Calculated properties

antipolar orthorhombic (Pbca) HfO2 with N on 3.12% of the anion sites and H on 3.12% of the anion sites, unstrained Hf<sub>32</sub>O<sub>60</sub>N<sub>2</sub>H<sub>2</sub> supercell
functional: GGA-PBEsol
remark: not checked against measurements
energy referenced to the polar Pca21 structure: -16.5 meV per formula unit

tetragonal (P42/nmc) Hf0.5Zr0.5O2 with Y on 3.12% of the cation sites and H on 1.56% of the anion sites, stress-free, one quasi-random Zr16Hf15YO63H cell
functional: r²SCAN
remark: the same calculation in r2SCAN+rVV10 missed its lab check
energy referenced to the polar Pca21 structure: 51.5 meV per formula unit

Hf<sub>0.5</sub>Zr<sub>0.5</sub>O<sub>2</sub> + 12.5 at.% Tb (cation basis), orthorhombic Pbca, antipolar, with 3.12% of O sites empty to balance the dopant charge, 0 GPa, Hf<sub>14</sub>Zr<sub>14</sub>Tb<sub>4</sub>O<sub>62</sub> quasirandom supercell, single configuration
functional: r²SCAN
remark: not checked against measurements
energy referenced to the polar Pca21 structure: 0.0 meV per formula unit

non-polar orthorhombic (Pbcn) Hf0.5Zr0.5O2 with Se on 6.25% of the anion sites, 0 GPa, Hf<sub>16</sub>Zr<sub>16</sub>O<sub>60</sub>Se<sub>4</sub> quasirandom supercell, single configuration
functional: r2SCAN+rVV10
remark: not checked against measurements
energy referenced to the polar Pca21 structure: 5.4 meV per formula unit

HfO<sub>2</sub>, tetragonal, S.G. P42/nmc, cation sites 3.12% Y and 3.12% V, 0 GPa, Hf<sub>30</sub>YVO<sub>64</sub> quasirandom supercell, single configuration
functional: GGA-PBEsol
remark: the same calculation in r2SCAN+rVV10 missed its lab check; the tetragonal cell is distorted, and is tetragonal only on average
energy referenced to the polar Pca21 structure: 31.7 meV per formula unit

Hf<sub>0.5</sub>Zr<sub>0.5</sub>O<sub>2</sub> with the monoclinic P21/c structure, Tb acceptors on 18.8% of the cation sublattice, O-site vacancies (4.69%) providing charge compensation, 0 GPa, Hf<sub>13</sub>Zr<sub>13</sub>Tb<sub>6</sub>O<sub>61</sub> quasirandom supercell, single configuration
functional: HSE06 on r2SCAN+rVV10 geometries
remark: not checked against measurements; the polar phase is strongly distorted; a more distorted form of the stress-free polar phase is lower
energy referenced to the polar Pca21 structure: -33.0 meV per formula unit

(Mg, Ta) co-doped monoclinic HfO<sub>2</sub> (P21/c) with 3.12% Mg and 6.25% Ta on the cation sites, 0 GPa, Hf<sub>29</sub>Ta<sub>2</sub>MgO<sub>64</sub> quasirandom supercell, single configuration
functional: GGA-PBEsol
remark: not checked against measurements
energy referenced to the polar Pca21 structure: -59.3 meV per formula unit

La,Sc-codoped m-ZrO<sub>2</sub> (P21/c), 3.12% La and 3.12% Sc per cation site, compensating V_O on 1.56% of O sites, 0 GPa, Zr<sub>30</sub>LaScO<sub>63</sub> quasirandom supercell, single configuration
functional: DFT-LDA
remark: not checked against measurements
energy referenced to the polar Pca21 structure: -24.9 meV per formula unit

(Ba, Ta) co-doped monoclinic HfO<sub>2</sub> (P21/c) with 6.25% Ba and 12.5% Ta on the cation sites, 0 GPa, Hf<sub>26</sub>Ta<sub>4</sub>Ba<sub>2</sub>O<sub>64</sub> quasirandom supercell, single configuration
functional: r2SCAN+rVV10
remark: not checked against measurements
energy referenced to the polar Pca21 structure: -45.2 meV per formula unit

monoclinic (P21/c) Hf<sub>0.5</sub>Zr<sub>0.5</sub>O<sub>2</sub> with Sc on 6.25% of cation sites and Cl on 3.12% of anion sites, 0 GPa, Hf<sub>15</sub>Zr<sub>15</sub>Sc<sub>2</sub>O<sub>62</sub>Cl<sub>2</sub> quasirandom supercell, single configuration
functional: r2SCAN+rVV10
remark: not checked against measurements
energy referenced to the polar Pca21 structure: -46.1 meV per formula unit

Mg-doped antipolar o-HfO<sub>2</sub> (Pbca), Mg on 3.12% of cation sites, 1.56% compensating and 1.56% uncompensated V_O as fractions of O sites, 0 GPa, Hf<sub>31</sub>MgO<sub>62</sub> quasirandom supercell, single configuration
functional: HSE06 on r2SCAN+rVV10 geometries
remark: not checked against measurements
energy referenced to the polar Pca21 structure: -8.0 meV per formula unit

tetragonal (P42/nmc) Hf0.5Zr0.5O2 with Eu on 6.25% of the cation sites and compensating vacancies on 1.56% of the O sites, stress-free, one quasi-random Hf15Zr15Eu2O63 cell
functional: DFT-LDA
remark: the same calculation in r2SCAN+rVV10 missed its lab check
energy referenced to the polar Pca21 structure: 3.8 meV per formula unit

antipolar ZrO<sub>2</sub> (orthorhombic, Pbca, No. 61) with site occupancies of 6.25% La (cation) and 3.12% F (anion), 0 GPa, Zr<sub>30</sub>La<sub>2</sub>O<sub>62</sub>F<sub>2</sub> quasirandom supercell, single configuration
functional: GGA-PBEsol
remark: not checked against measurements
energy referenced to the polar Pca21 structure: -5.5 meV per formula unit

HfO<sub>2</sub> + 12.5 at.% Eu (cation basis), orthorhombic Pbca, antipolar, with 3.12% of O sites empty to balance the dopant charge, 0 GPa, Hf<sub>28</sub>Eu<sub>4</sub>O<sub>62</sub> quasirandom supercell, single configuration
functional: r2SCAN+rVV10
remark: not checked against measurements
energy referenced to the polar Pca21 structure: -3.8 meV per formula unit

monoclinic (P21/c) Hf<sub>0.5</sub>Zr<sub>0.5</sub>O<sub>2</sub> with Al on 6.25% of cation sites and F on 3.12% of anion sites, 0 GPa, Hf<sub>15</sub>Zr<sub>15</sub>Al<sub>2</sub>O<sub>62</sub>F<sub>2</sub> quasirandom supercell, single configuration
functional: HSE06 on r2SCAN+rVV10 geometries
remark: not checked against measurements
energy referenced to the polar Pca21 structure: -65.5 meV per formula unit

(Mg, Ta) co-doped monoclinic Hf<sub>0.5</sub>Zr<sub>0.5</sub>O<sub>2</sub> (P21/c) with 6.25% Mg and 12.5% Ta on the cation sites, 0 GPa, Hf<sub>13</sub>Zr<sub>13</sub>Ta<sub>4</sub>Mg<sub>2</sub>O<sub>64</sub> quasirandom supercell, single configuration
functional: r2SCAN+rVV10
remark: not checked against measurements
energy referenced to the polar Pca21 structure: -51.6 meV per formula unit

antipolar orthorhombic (Pbca) HfO<sub>2</sub> co-doped with 6.25 cat.% Sc and 6.25 cat.% V, 0 GPa, Hf<sub>28</sub>Sc<sub>2</sub>V<sub>2</sub>O<sub>64</sub> quasirandom supercell, single configuration
functional: GGA-PBEsol
remark: not checked against measurements
energy referenced to the polar Pca21 structure: -7.7 meV per formula unit

antipolar orthorhombic (Pbca) Hf<sub>0.5</sub>Zr<sub>0.5</sub>O<sub>2</sub> co-doped with 6.25 cat.% Y and 6.25 cat.% P, 0 GPa, Hf<sub>14</sub>Zr<sub>14</sub>Y<sub>2</sub>P<sub>2</sub>O<sub>64</sub> quasirandom supercell, single configuration
functional: GGA-PBEsol
remark: not checked against measurements
energy referenced to the polar Pca21 structure: 16.8 meV per formula unit

monoclinic (P21/c) HfO2 with Al on 3.12% of the cation sites, Y on 3.12% of the cation sites and compensating vacancies on 1.56% of the O sites, stress-free, one quasi-random Hf30AlYO63 cell
functional: HSE06 on r2SCAN+rVV10 geometries
remark: not checked against measurements
energy referenced to the polar Pca21 structure: -62.8 meV per formula unit

(La, W) co-doped monoclinic ZrO<sub>2</sub> (P21/c) with 12.5% La and 6.25% W on the cation sites, 0 GPa, Zr<sub>26</sub>La<sub>4</sub>W<sub>2</sub>O<sub>64</sub> quasirandom supercell, single configuration
functional: HSE06 on r2SCAN+rVV10 geometries
remark: not checked against measurements; the monoclinic phase is strongly distorted
energy referenced to the polar Pca21 structure: -56.9 meV per formula unit

Tm-doped tetragonal (P42/nmc) Hf<sub>0.5</sub>Zr<sub>0.5</sub>O<sub>2</sub> with Tm on 12.5% of cation sites and compensating vacancies on 3.12% of O sites, 0 GPa, Hf<sub>14</sub>Zr<sub>14</sub>Tm<sub>4</sub>O<sub>62</sub> quasirandom supercell, single configuration
functional: r²SCAN
remark: the same calculation in r2SCAN+rVV10 missed its lab check
energy referenced to the polar Pca21 structure: -7.1 meV per formula unit

ZrO<sub>2</sub> with the monoclinic P21/c structure, Tm acceptors on 12.5% of the cation sublattice, O-site vacancies (3.12%) providing charge compensation, 0 GPa, Zr<sub>28</sub>Tm<sub>4</sub>O<sub>62</sub> quasirandom supercell, single configuration
functional: r2SCAN+rVV10
remark: not checked against measurements
energy referenced to the polar Pca21 structure: -15.3 meV per formula unit

antipolar o-Hf<sub>0.75</sub>Zr<sub>0.25</sub>O<sub>2</sub> (Pbca) with Ge substituted at 6.25% of the cation sites, 0 GPa, Hf<sub>23</sub>Zr<sub>7</sub>Ge<sub>2</sub>O<sub>64</sub> quasirandom supercell, single configuration
functional: r2SCAN+rVV10
remark: not checked against measurements
energy referenced to the polar Pca21 structure: 4.9 meV per formula unit

HfO<sub>2</sub> with the monoclinic P21/c structure, Tb acceptors on 18.8% of the cation sublattice, O-site vacancies (4.69%) providing charge compensation, 0 GPa, Hf<sub>26</sub>Tb<sub>6</sub>O<sub>61</sub> quasirandom supercell, single configuration
functional: HSE06 on r2SCAN+rVV10 geometries
remark: not checked against measurements; the polar phase is strongly distorted
energy referenced to the polar Pca21 structure: 5.8 meV per formula unit

La:HfO<sub>2</sub> in the antipolar Pbca phase with 12.5% cation-site substitution and compensating vacancies on 3.12% of the O sublattice, dopants filling adjacent polar-phase (010) cation planes in turn, unstrained Hf<sub>28</sub>La<sub>4</sub>O<sub>62</sub> supercell
functional: DFT-LDA
remark: not checked against measurements
energy referenced to the polar Pca21 structure: -12.3 meV per formula unit

antipolar orthorhombic (Pbca) ZrO<sub>2</sub> co-doped with 9.38 cat.% Y and 9.38 cat.% V, 0 GPa, Zr<sub>26</sub>Y<sub>3</sub>V<sub>3</sub>O<sub>64</sub> quasirandom supercell, single configuration
functional: GGA-PBEsol
remark: not checked against measurements; the polar phase is strongly distorted
energy referenced to the polar Pca21 structure: 21.6 meV per formula unit

antipolar orthorhombic (Pbca) HfO<sub>2</sub> co-doped with 3.12 cat.% Ba and 3.12 cat.% W, 0 GPa, Hf<sub>30</sub>BaWO<sub>64</sub> quasirandom supercell, single configuration
functional: GGA-PBEsol
remark: not checked against measurements
energy referenced to the polar Pca21 structure: -19.6 meV per formula unit

Al-substituted ZrO<sub>2</sub> in the tetragonal P42/nmc structure (6.25% of cation sites, filled layer by layer in adjacent planes normal to the polar phase's c axis) with charge-balancing vacancies on 1.56% of the O sublattice, unstrained Zr<sub>30</sub>Al<sub>2</sub>O<sub>63</sub> supercell
functional: DFT-LDA
remark: the same calculation in r2SCAN+rVV10 missed its lab check
energy referenced to the polar Pca21 structure: -8.9 meV per formula unit

antipolar orthorhombic (Pbca) Hf<sub>0.5</sub>Zr<sub>0.5</sub>O<sub>2</sub> co-doped with 6.25 cat.% Sc and 3.12 cat.% W, 0 GPa, Zr<sub>15</sub>Hf<sub>14</sub>Sc<sub>2</sub>WO<sub>64</sub> quasirandom supercell, single configuration
functional: HSE06 on r2SCAN+rVV10 geometries
remark: not checked against measurements
energy referenced to the polar Pca21 structure: -7.0 meV per formula unit

tetragonal P42/nmc ZrO<sub>2</sub> co-doped with V on 12.5% of cation sites and N on 6.25% of anion sites, 0 GPa, Zr<sub>28</sub>V<sub>4</sub>O<sub>60</sub>N<sub>4</sub> quasirandom supercell, single configuration
functional: r²SCAN
remark: the same calculation in r2SCAN+rVV10 missed its lab check; the polar phase is strongly distorted; a more distorted form of the stress-free polar phase is lower; the tetragonal cell is distorted, and is tetragonal only on average
energy referenced to the polar Pca21 structure: -12.9 meV per formula unit

monoclinic (P21/c) HfO2 with Al on 3.12% of the cation sites and V on 3.12% of the cation sites, stress-free, one quasi-random Hf30AlVO64 cell
functional: HSE06 on r2SCAN+rVV10 geometries
remark: not checked against measurements
energy referenced to the polar Pca21 structure: -69.5 meV per formula unit

antipolar orthorhombic (Pbca) Hf0.5Zr0.5O2 with Se on 1.56% of the anion sites, 0 GPa, Hf<sub>16</sub>Zr<sub>16</sub>O<sub>63</sub>Se quasirandom supercell, single configuration
functional: HSE06 on r2SCAN+rVV10 geometries
remark: not checked against measurements
energy referenced to the polar Pca21 structure: -9.9 meV per formula unit